1. beta-LiAsSe2, (010) slab, 5.4-Å-thick slab: PBEsol γ_surf 0.16 J/m^2
2. TiCrSe2 (titanium chromium selenide) [P-3m1, #164], (11-20) slab, 5.4-Å-thick slab: PBEsol γ_surf 0.86 J/m^2
3. 2H-CuAlO2, neutral O vacancy (VO), -2.4% biaxial strain in the (0001) plane, 32-atom supercell: PBE mean outward relaxation of the nearest neighbours around the defect -0.102 angstrom, maximum host-atom displacement 0.374 angstrom
4. tetragonal WB, (110) slab, 6.7-Å-thick slab: r2SCAN workfunction 4.66 eV
5. C40 VSi2 [P6422], (0001) surface, 6.4 Å film: PBE workfunction 4.12 eV [experimental value: VSi2 (P6222): work function 3.2 eV (298 K)]
6. Sn6Al2Si13Ge21 [Cm], close pair: PBEsol defect pairing energy (negative when pairing is favourable) 0.338 eV
7. InGaAl4N6 (indium gallium aluminum nitride) [Cm, #8]: PBEsol (remark: doubtful) mh* (harmonic average over directions) 0.765 m_e
8. In5GaAlN7 (indium gallium aluminum nitride) [Cm, #8], substitutional As on the N site (AsN) (site 2 of 7), 1 in every 21 substituted: PBE unit cell dimension a 6.037 angstrom, b lattice parameter 3.485 angstrom, c-axis length 20.23 angstrom, ⟨d⟩ from the doped site to its 4 NNs 2.502 angstrom, atomic volume change ΔΩ/Ω0 3.179 %
9. Ta2NbVO10 (tantalum niobium vanadium oxide) [Pm, #6]: PBEsol V/N 16.5 Å^3/atom
10. NiCuAl2 [P4/mmm], (110) surface, 6.1 Å film: PBEsol γ_surf 1.50 J/m^2
11. SnGe2 (tin germanide) [P3m1, #156], substitutional Al on the Ge site (AlGe) (next to 4 Sn), 1 in every 16 substituted: r2SCAN unit cell dimension a 4.230 angstrom, c-axis length 10.42 angstrom, ⟨d⟩ from the doped site to its 4 NNs 2.620 angstrom, atomic volume change ΔΩ/Ω0 0.303 %
12. NbO (niobium oxide) [Pm-3m, #221], substitutional N on the O site (NO), 1 in every 12 substituted: SevenNet-0 (machine-learned potential) ΔE_sub 2.39 eV